Simulation summary

[DFT-r2SCAN] Ni2 Pt3 Ru1 W2 (Fmmm): mean distance from Pt to its 12 nearest neighbours = 2.704 Å
[DFT-r2SCAN] As2 Mo1 (P-6m2), in the CrAs2 lattice: density of states within about 0.2 eV of the Fermi level = 0.064 states/eV per atom
[v2-sregTM] Pt3 Ru1 (Pm-3m): density of states within about 0.4 eV of the Fermi level = 1.451 states/eV per atom
[v2-sregTM] Al2 Fe3 Ga1 (P4/mmm): calculated band gap = 0.00 eV
[r2SCAN+SOC] Mo1 O4 Sn1 (P2_13), (001) biaxial strain, ε_∥ = +3%, ε_⊥ = 0: energy relative to the unstrained cell = 3.666 meV/atom, mean in-plane stress, positive in tension = 1.029 GPa
[DFT-r2SCAN] Mg1 O6 Te1 Ti1 (P312): static dielectric constant = 16.2
[DFT-r2SCAN] Ga3Al2Bi3Sb2 (C2): mean distance from Sb to its 4 nearest neighbours = 2.673 Å, mean distance from Bi to its 4 nearest neighbours = 2.746 Å
[mBEEF] Hf1 S1 Se5 Sn2 (P3m1) (remark: doubtful: it includes the strain energy of another functional's geometry): formation energy = -0.68 eV/atom
[TASK] Br5 I1 Tl2 Zr1 (I4mm): mean electron effective mass = 1.97 m_e
[OFR2] Hf2Nb2Zn (I4/mmm): formation energy = -0.11 eV/atom
[r2SCAN+SOC] Al1 As1 B3 Sb3 (Pm): formation energy = 0.28 eV/atom
[DFT-PBEsol] Al3 In1 Ni4 (P4/mmm): lowest optical phonon at the zone centre (negative if imaginary) = 92.22 cm⁻¹, resistivity from phonons at 300 K (in the basal plane) = 7.001 μΩ cm, resistivity from phonons at 300 K (along c) = 9.880 μΩ cm, electron-phonon coupling constant λ = 0.323, electrons' mean free path at 300 K = 14.87 nm